First-principles data

r²SCAN gives Rb2TeBr3Cl3 (space group Cm, no. 8) a mean electronic relative permittivity of 3.441 and a long-wavelength refractive index (mean over directions) of 1.855.

GGA-PBEsol gives LiYPdPb (space group F-43m, no. 216) (remark: doubtful) a mean electronic relative permittivity of 25.13 and a long-wavelength refractive index (mean over directions) of 5.013.

r²SCAN gives CsNa2F3 (space group Immm) a mean electronic relative permittivity of 2.062 and a long-wavelength refractive index (mean over directions) of 1.436.

GGA-PBEsol gives Cs2CdZnF6 (space group Fm-3m, no. 225) a mean electronic relative permittivity of 2.795, a long-wavelength refractive index (mean over directions) of 1.672 and a birefringence (extraordinary less ordinary index) of 0.000.

GGA-PBEsol predicts that CsRbTl2Hg2S4 (space group P2, no. 3) has a mean electronic relative permittivity of 5.332 and a long-wavelength refractive index (mean over directions) of 2.309.

GGA-PBEsol gives Na2Li2CaP2 (space group R-3m, no. 166) (-2.4% [1-100] uniaxial strain, lateral dimensions fixed) (remark: doubtful) a mean electronic relative permittivity of 7.777 and a long-wavelength refractive index (mean over directions) of 2.789.

AM05 predicts that GaAsO4 (space group F-43m, no. 216) has a mean electronic relative permittivity of 2.316, a long-wavelength refractive index (mean over directions) of 1.522 and a birefringence (extraordinary less ordinary index) of 0.000.

r²SCAN predicts that CsRbMgCdP2 (space group Pmm2, no. 25) has a mean electronic relative permittivity of 6.486 and a long-wavelength refractive index (mean over directions) of 2.547.

GGA-PBEsol predicts that KICl2 (space group P63/mmc, no. 194) has a mean electronic relative permittivity of 2.713, a long-wavelength refractive index (mean over directions) of 1.647 and a birefringence (extraordinary less ordinary index) of 0.497.

r2SCAN+D3(BJ) predicts that AgAlGeSe2S2 (space group C2) has a mean electronic relative permittivity of 6.270 and a long-wavelength refractive index (mean over directions) of 2.504.

r2SCAN+D3(BJ) predicts that TiGeO4 (space group I-4m2, no. 119) (under biaxial strain of -2.4% in the (110) plane) has a mean electronic relative permittivity of 4.843 and a long-wavelength refractive index (mean over directions) of 2.201.

GGA-PBEsol gives BeCd2ZnSe4 (space group R3m, no. 160) (remark: doubtful) a mean electronic relative permittivity of 7.405 and a long-wavelength refractive index (mean over directions) of 2.721.

GGA-PBEsol gives MgZnSnO4 (space group Imma, no. 74) a mean electronic relative permittivity of 4.065 and a long-wavelength refractive index (mean over directions) of 2.016.

N12 predicts that Ga2TaAsO8 (space group Cmmm, no. 65) (remark: doubtful) has a mean electronic relative permittivity of 4.843 and a long-wavelength refractive index (mean over directions) of 2.201.

r²SCAN predicts that Ag4HF3 (space group Pm-3m) (remark: doubtful) has a mean electronic relative permittivity of 6.156 and a long-wavelength refractive index (mean over directions) of 2.481.

GGA-PBEsol gives BeCd3Se2Te2 (space group Cmm2, no. 35) (remark: doubtful) a mean electronic relative permittivity of 8.177, a mean lattice thermal conductivity at 300 K of 4.107 W/(m K), a mean lattice thermal conductivity at 300 K with a single isotope of each element of 4.181 W/(m K) and a long-wavelength refractive index (mean over directions) of 2.860.